The point defect Hᵢ in orthorhombic SrCuScS₃ (strontium copper scandium sulfide) in Cmcm was studied in hybrid DFT (HSE06), where its transition level above valence band (+1/-1) equals 1.52 eV and its transition level below conduction band (+1/-1) equals 0.37 eV.

Within r2SCAN with HSE06 band edges, the point defect V_{H} in monoclinic RbHSO₄ in Pc (2a position with (x, y, z) = (0.0, 0.43, 0.3)) (remark: further charges may be stable) is found to have a transition level above valence band (0/-1) of 3.05 eV and a transition level below conduction band (0/-1) of 4.32 eV.

Within hybrid DFT (HSE06), S on Zn's site in Zn5Se4S in R3m (site 3a at 0 0 0.6) (remark: further charges may be stable) is found to have a transition level above valence band (+1/0) of 0.37 eV, a transition level below conduction band (+1/0) of 2.09 eV, a transition level above valence band (0/-2) of 1.74 eV and a transition level below conduction band (0/-2) of 0.71 eV.

C on Si's site next to a vacancy of Si in zinc-blende SiGe in F-43m (an ordered alloy) was studied in hybrid DFT (HSE06) (remark: C_Si–v_Si(0) can rearrange into a lower defect; C_Si–v_Si can rearrange into a lower defect), where its transition level above valence band (+1/0) equals 0.08 eV, its transition level below conduction band (+1/0) equals 1.01 eV, its transition level above valence band (0/-1) equals 0.47 eV and its transition level below conduction band (0/-1) equals 0.62 eV.

Within DFT (r2SCAN), the La_{Al}–Oᵢ center in corundum (Al₂O₃) is found to have a transition level above valence band (+2/+1) of -0.14 eV, a transition level above valence band (+1/0) of 0.78 eV and a transition level above valence band (0/-2) of 3.44 eV.

Within r2SCAN with HSE06 band edges, the point defect Sb_{Si} in triclinic Fe₃Al₂Si₃ (iron aluminum silicide) in P1̄ (2i position, fractional coordinates 0.46, 0.59, 0.65) is found to have a transition level above valence band (+1/0) of 0.42 eV and a transition level below conduction band (+1/0) of 0.58 eV.

Within r2SCAN with HSE06 band edges, the point defect Hᵢ in orthorhombic CdSbS₂Cl in Pnma is found to have a transition level above valence band (+1/-1) of 1.76 eV and a transition level below conduction band (+1/-1) of 0.65 eV.

C on As's site in chalcopyrite Ga2AsP in I-42d was studied in hybrid DFT (HSE06), where its transition level above valence band (0/-1) equals 0.04 eV and its transition level below conduction band (0/-1) equals 2.02 eV.